Calculated properties

Q: What does harmonic transition-state theory on RPBE//rev-vdW-DF2 give for the reaction MoO(acac)2* → MoO(acac)* + acac* on Mo(321) (acac: acetylacetonate)?
A: The log10 of the forward rate constant in s⁻¹ at 200 °C is 6.0, the log10 of the forward rate constant in s⁻¹ at 300 °C is 7.2, the log10 of the forward rate constant in s⁻¹ at 400 °C is 8.1 and the log10 k_b (s⁻¹ per site, unit coverages) at 300 °C is -7.7.

Task: estimate the harmonic transition-state theory on optB88-vdW//rev-vdW-DF2 result for the reaction of adsorbed Ru(CH2CHCHCH2) with adsorbed O to give adsorbed Ru and adsorbed CH2CHCHCH2O on the (10-11) surface of ruthenium (remark: the same calculation in rev-vdW-DF2 missed its lab check on barriers; only an estimate, as no saddle converged).
Answer: log10 of the forward rate coefficient in s⁻¹ per surface site at 200 °C, for unit coverages of the reactants -6.9, log10 of the forward rate coefficient in s⁻¹ per surface site at 300 °C, for unit coverages of the reactants -3.4, log10 of the forward rate coefficient in s⁻¹ per surface site at 400 °C, for unit coverages of the reactants -1.0 and log10 k_b (s⁻¹ per site, unit coverages) at 300 °C 3.9